Simulation summary

At the HSE06 hybrid DFT level, a Cu interstitial complexed with a Zr dopant on a Hf site in m-hafnium dioxide (charge 0, spin 1/2, about C1 symmetry, nucleus: Hf with 7 O at 2.04 to 2.25 Å, 3.41 Å from the atom with the most spin) (remark: hardly checked against measurements for such a metal; this charge is never the stable one; the isotropic part lacks core polarization) shows a principal ¹⁷⁷Hf hyperfine value (smallest in size) of 19.9 MHz, a principal ¹⁷⁷Hf hyperfine value (middle in size) of 21.5 MHz and a principal ¹⁷⁷Hf hyperfine value (largest in size) of 22.0 MHz.